{"compound": "Pb2ZrSnO6", "space_group": "I4/m", "method": "SevenNet-0 (machine-learned potential)", "formation energy per atom [eV atom⁻¹]": -2.0}